First-principles data

HfPtGe (space group P-62m, No. 189)
functional: r2SCAN meta-GGA
density of states within about 0.2 eV of the Fermi energy: 0.335 states/eV per atom

Hf3Zr2Se10, two-dimensional crystal
functional: WC
EA: 5.11 eV

SrIrNiZn, (11-20) thin film, thickness ~8 Å, Co replacing the outermost Ir atoms
functional: HSE06 hybrid DFT
net magnetization: 0.38 μB per atom

MgScIrNi (space group F-43m), (110) surface, 11.0 Å film
functional: r2SCAN meta-GGA
calculated energy gap: 0.00 eV

Ti5Te4 (space group I4/m), neutral Ti vacancy (12-fold site), 27-atom cell
functional: DFT-LDA
density of states within about 0.4 eV of the Fermi energy: 0.931 states/eV per atom

Mn4Ir7Ge6 (space group Im-3m), Fe substituting for Mn, 1 in 8
functional: GGA-PBEsol
remark: not the ground state
substitutional energy: 0.71 eV

BaCaZn (space group P4/nmm, No. 129)
functional: GGA-PBEsol
density of states within about 0.2 eV of the Fermi energy: 0.912 states/eV per atom

Mg2Ga2Al3 (space group C2/m), (010) surface, 10.1 Å film
functional: DFT-LDA
work function: 4.37 eV